{"formula": "celestine (SrSO4)", "sg": "Pnma", "experimental value": "density 3.96 g/cm³ (α, rhombic, 293 K)", "xc": "r²SCAN", "density ρ [g/cc]": 3.96, "formation energy with respect to competing phases [meV atom⁻¹]": -324, "cohesive energy per atom [eV atom⁻¹]": 5.11}
{"formula": "Bi2SbTe3", "sg": "P-3m1", "xc": "r²SCAN+rVV10", "density ρ [g/cc]": 7.47, "formation energy with respect to competing phases [meV atom⁻¹]": 7, "cohesive energy per atom [eV atom⁻¹]": 2.78, "D(EF) [per eV per atom]": 0.02}
{"formula": "ordered CdSnSb0.5As1.5", "sg": "C2", "xc": "r²SCAN+rVV10", "density ρ [g/cc]": 5.69, "formation energy with respect to competing phases [meV atom⁻¹]": 11, "cohesive energy per atom [eV atom⁻¹]": 2.82}
{"formula": "Cs2Pd2Cd", "sg": "R-3m", "xc": "r²SCAN+rVV10", "density ρ [g/cc]": 4.80, "formation energy with respect to competing phases [meV atom⁻¹]": 43, "cohesive energy per atom [eV atom⁻¹]": 2.54, "D(EF) [per eV per atom]": 0.35}